We ran optB86b-vdW on r2SCAN geometries on scandium impurity atoms dissolved in trigonal ditantalum nitride (P$\bar{3}$1m, No. 162) (chemical potentials bounded by the elemental phases or spontaneous vacancy formation, competing compounds not considered) (remark: the same calculation in r2SCAN missed its lab check) and found that its equilibrium activation energy of diffusion by Ta vacancies, from its most stable site (Ta-rich) is 6.31 eV and its equilibrium activation energy of diffusion by Ta vacancies, from its most stable site (N-rich) is 4.76 eV.